Simulation summary

## polar orthorhombic (Pca21) HfO2 with Zr on 25% of the cation sites, with the dopants filling adjacent cation planes in turn, normal to the polar phase's b axis, stress-free, Hf24Zr8O64 cell, uniform polarization reversal with oxygen crossing the cation planes, through Pbcm
r2SCAN+rVV10 results
cell volume per cation at the saddle point: 32.45 Å^3
calculated band-gap energy (at the transition state): 4.7 eV

## lithium- and gallium-codoped wurtzite ZnO, with 8.33% and 8.33% of cation sites occupied, respectively, zero stress, one Zn40Li4Ga4O48 SQS supercell, best unconstrained minimum-energy path found for switching 48 f.u.
r2SCAN+rVV10 results
cell volume per cation at the saddle point: 23.53 Å^3
c/a at the transition state: 1.593
calculated band-gap energy (at the transition state): 1.2 eV

## wurtzite-type AlN with yttrium substituted on 8.33% of the cation sites, (0001) epitaxial film, -1% biaxial strain, alloy modeled by one Al44Y4N48 SQS
r2SCAN+rVV10 results
volume per cation: 21.51 Å^3
ratio of lattice constants c/a: 1.613
mean internal coordinate u: 0.3813
σ_∥ (mean in-plane stress, tensile positive): -4.3 GPa

## wurtzite-type AlN with scandium substituted on 25% of the cation sites, zero external stress, random alloy modelled by one Al36Sc12N48 SQS
r2SCAN+rVV10 results
volume per cation: 22.44 Å^3
ratio of lattice constants c/a: 1.552
mean internal coordinate u: 0.3910

## layered hexagonal (held flat) Al0.67Sc0.33N with B on 8.33% of the cation sites, clamped to the wurtzite phase's (0001) plane at -3% biaxial strain, one quasi-random Al28Sc16B4N48 cell
r2SCAN+rVV10 results
volume per cation: 20.91 Å^3
ratio of lattice constants c/a: 1.548
σ_∥ (mean in-plane stress, tensile positive): -27.3 GPa

## wurtzite AlN with Ca on 16.7% of the cation sites and Ti on 16.7% of the cation sites, stress-free, one quasi-random Al32Ca8Ti8N48 cell, uniform polarization reversal through the layered hexagonal structure
r2SCAN+rVV10 results
cell volume per cation at the saddle point: 22.03 Å^3
c/a at the transition state: 1.269
calculated band-gap energy (at the transition state): 0.8 eV

## Y+Nb co-substituted ZrO2 with the tetragonal P42/nmc structure (cation-site fractions: 12.5% Y, 12.5% Nb), zero external stress, random alloy modelled by one Zr24Y4Nb4O64 SQS
r2SCAN+rVV10 results
volume per cation: 34.01 Å^3

## polar orthorhombic (Pca21) ZrO2 with Sr on 3.12% of the cation sites and compensating vacancies on 1.56% of the O sites, (001) film at -2% biaxial strain, one quasi-random Zr31SrO63 cell, lowest unconstrained path found for polarization reversal in 32 formula units
r2SCAN+rVV10 results
cell volume per cation at the saddle point: 33.30 Å^3
calculated band-gap energy (at the transition state): 4.1 eV

## tetragonal P42/nmc HfO2 with Ce substituting 6.25% of the cations, in-plane cell vectors of the polar phase's (001) plane scaled by -2% biaxial strain, own orientation of lowest energy, one special quasi-random Hf30Ce2O64 cell
r2SCAN+rVV10 results
volume per cation: 33.16 Å^3
σ_∥ (mean in-plane stress, tensile positive): -3.1 GPa

## polar orthorhombic (Pca21) Hf0.5Zr0.5O2 with Y on 6.25% of the cation sites and compensating vacancies on 1.56% of the O sites, (001) epitaxial film, +3% biaxial strain, alloy modeled by one Hf15Zr15Y2O63 SQS
r2SCAN+rVV10 results
volume per cation: 35.33 Å^3
average anion off-centering along the polar direction, relative to the fluorite sites: 0.232 Å
σ_∥ (mean in-plane stress, tensile positive): 11.0 GPa

## beryllium- and hafnium-codoped wurtzite AlN, with 4.17% and 4.17% of cation sites occupied, respectively, zero stress, one Al44Be2Hf2N48 SQS supercell, best unconstrained minimum-energy path found for switching 48 f.u.
r2SCAN+rVV10 results
cell volume per cation at the saddle point: 21.25 Å^3
c/a at the transition state: 1.602
calculated band-gap energy (at the transition state): 4.0 eV

## In+Ta co-substituted HfO2 with the tetragonal P42/nmc structure (cation-site fractions: 12.5% In, 12.5% Ta), zero external stress, random alloy modelled by one Hf24In4Ta4O64 SQS
r2SCAN+rVV10 results
remark: the tetragonal cell is distorted, and is tetragonal only on average
volume per cation: 33.44 Å^3

## polar orthorhombic (Pca21) HfO2 with Mg on 3.12% of the cation sites and compensating vacancies on 1.56% of the O sites, (001) film at -1% biaxial strain, one quasi-random Hf31MgO63 cell
r2SCAN+rVV10 results
volume per cation: 32.65 Å^3
average anion off-centering along the polar direction, relative to the fluorite sites: 0.282 Å
σ_∥ (mean in-plane stress, tensile positive): -4.9 GPa

## B1-phase AlN with Ga occupying 66.7% of cation sites, zero external stress, random alloy modelled by one Ga32Al16N48 SQS
r2SCAN+rVV10 results
volume per cation: 17.94 Å^3

## Lu+Ta co-substituted HfO2 with the tetragonal P42/nmc structure (cation-site fractions: 6.25% Lu, 6.25% Ta), zero external stress, random alloy modelled by one Hf28Lu2Ta2O64 SQS
r2SCAN+rVV10 results
remark: the tetragonal cell is distorted, and is tetragonal only on average
volume per cation: 33.21 Å^3

## antipolar orthorhombic (Pbca) HfO2 with Al on 6.25% of the cation sites and compensating vacancies on 1.56% of the O sites, clamped to the polar phase's (111) plane at -2% biaxial strain, in its own lowest orientation, one quasi-random Hf30Al2O63 cell
r2SCAN+rVV10 results
volume per cation: 31.76 Å^3
σ_∥ (mean in-plane stress, tensile positive): -8.0 GPa

## AlN with dual cation substitution by Ca (4.17%) and Hf (4.17%) in the layered-hexagonal (h-BN-type) phase, layers held planar, zero external stress, random alloy modelled by one Al44Ca2Hf2N48 SQS
r2SCAN+rVV10 results
volume per cation: 20.27 Å^3
ratio of lattice constants c/a: 1.259

## polar orthorhombic (Pca21) ZrO2 with Mn on 9.38% of the cation sites and compensating vacancies on 4.69% of the O sites, σ = 0, Zr29Mn3O61 SQS (one configuration), homogeneous P reversal through P4_2/nmc
r2SCAN+rVV10 results
remark: a more distorted form of the stress-free polar phase is lower; an electronic state is unsure; the tetragonal structure is no minimum here, so the path may pass by others
cell volume per cation at the saddle point: 33.77 Å^3
calculated band-gap energy (at the transition state): 1.8 eV

## noncentrosymmetric orthorhombic Pca2₁ polymorph of Hf0.5Zr0.5O2, in-plane cell vectors of the polar phase's (111) plane scaled by +3% biaxial strain, own orientation of lowest energy, one special quasi-random Hf16Zr16O64 cell
r2SCAN+rVV10 results
volume per cation: 34.67 Å^3
σ_∥ (mean in-plane stress, tensile positive): 9.0 GPa

## antipolar orthorhombic (Pbca) HfO2 with Lu on 12.5% of the cation sites and Nb on 12.5% of the cation sites, stress-free, one quasi-random Hf24Lu4Nb4O64 cell
r2SCAN+rVV10 results
volume per cation: 33.00 Å^3

## orthorhombic antipolar Hf0.5Zr0.5O2 (space group No. 61, Pbca) containing calcium on 3.12% of its cation sites and charge-balancing oxygen vacancies on 1.56% of its O sites, in-plane cell vectors of the polar phase's (001) plane scaled by +1% biaxial strain, own orientation of lowest energy, one special quasi-random Zr16Hf15CaO63 cell
r2SCAN+rVV10 results
volume per cation: 33.71 Å^3
σ_∥ (mean in-plane stress, tensile positive): 2.6 GPa

## polar orthorhombic (Pca21) ZrO2 with Ge on 12.5% of the cation sites, with the dopants filling adjacent cation planes in turn, normal to the polar phase's a axis, stress-free, Zr28Ge4O64 cell, uniform polarization reversal through the tetragonal structure
r2SCAN+rVV10 results
cell volume per cation at the saddle point: 33.51 Å^3
calculated band-gap energy (at the transition state): 3.9 eV

## Ge-substituted ZrO2 (monoclinic, P21/c) with a Ge cation fraction of 6.25%, in-plane cell vectors of the polar phase's (111) plane scaled by -1% biaxial strain, own orientation of lowest energy, one special quasi-random Zr30Ge2O64 cell
r2SCAN+rVV10 results
remark: the monoclinic phase is strongly distorted
volume per cation: 34.95 Å^3
σ_∥ (mean in-plane stress, tensile positive): 1.0 GPa

## t-ZrO2:Y (P42/nmc) with 12.5% Y on the cation sublattice and 3.12% charge-compensating V_O on the O sublattice, in-plane cell vectors of the polar phase's (111) plane scaled by +2% biaxial strain, own orientation of lowest energy, one special quasi-random Zr28Y4O62 cell
r2SCAN+rVV10 results
remark: the tetragonal cell is distorted, and is tetragonal only on average
volume per cation: 34.78 Å^3
σ_∥ (mean in-plane stress, tensile positive): 5.7 GPa

## polar orthorhombic (Pca21) ZrO2 with Ba on 3.12% of the cation sites and compensating vacancies on 1.56% of the O sites, (111) epitaxial film, 0% biaxial strain, alloy modeled by one Zr31BaO63 SQS
r2SCAN+rVV10 results
volume per cation: 34.20 Å^3
average anion off-centering along the polar direction, relative to the fluorite sites: 0.291 Å
σ_∥ (mean in-plane stress, tensile positive): -0.2 GPa

## polar orthorhombic (Pca21) Hf0.5Zr0.5O2 with La on 6.25% of the cation sites and compensating vacancies on 1.56% of the O sites, zero external stress, random alloy modelled by one Hf15Zr15La2O63 SQS
r2SCAN+rVV10 results
volume per cation: 34.17 Å^3
average anion off-centering along the polar direction, relative to the fluorite sites: 0.278 Å

## magnesium- and titanium-codoped wurtzite GaN, with 25% and 25% of cation sites occupied, respectively, zero external stress, random alloy modelled by one Ga24Mg12Ti12N48 SQS
r2SCAN+rVV10 results
volume per cation: 23.73 Å^3
ratio of lattice constants c/a: 1.585
mean internal coordinate u: 0.3836

## t-Hf0.5Zr0.5O2:Mn (P42/nmc) with 6.25% Mn on the cation sublattice and 3.12% charge-compensating V_O on the O sublattice, zero external stress, random alloy modelled by one Hf15Zr15Mn2O62 SQS
r2SCAN+rVV10 results
volume per cation: 33.16 Å^3
overall spin moment of the cell obtained from a parallel-spin initial guess: 10 μB

## polar o-phase of HfO2 (space group Pca2_1) doped with V at 12.5% of cation sites and charge-balanced by vacancies on 3.12% of cation sites, stress-free boundary conditions, one quasirandom Hf27V4O64 simulation cell, whole-cell polarization switching that swaps polar and spacer layers
r2SCAN+rVV10 results
cell volume per cation at the saddle point: 34.07 Å^3
calculated band-gap energy (at the transition state): 1.8 eV

## polar orthorhombic (Pca21) ZrO2 with Y on 3.12% of the cation sites and F on 1.56% of the anion sites, unstressed, one Zr31YO63F SQS, uniform polarization inversion, SA-type oxygen displacement across the cation planes, Pbcm structure on the path
r2SCAN+rVV10 results
cell volume per cation at the saddle point: 33.25 Å^3
calculated band-gap energy (at the transition state): 4.5 eV

## magnesium- and silicon-codoped wurtzite GaN, with 8.33% and 8.33% of cation sites occupied, respectively, (0001) epitaxial film, -2% biaxial strain, alloy modeled by one Ga40Mg4Si4N48 SQS
r2SCAN+rVV10 results
volume per cation: 21.78 Å^3
ratio of lattice constants c/a: 1.678
mean internal coordinate u: 0.3719
σ_∥ (mean in-plane stress, tensile positive): -9.4 GPa

## Ti-doped polar orthorhombic Hf0.5Zr0.5O2 (Pca2₁) with Ti on 6.25% of cation sites, (111) layer under equibiaxial strain of -2%, one Hf15Zr15Ti2O64 special quasi-random cell, domain-wall-free switching with interchange of spacer and polar sublayers
r2SCAN+rVV10 results
cell volume per cation at the saddle point: 33.16 Å^3
calculated band-gap energy (at the transition state): 3.5 eV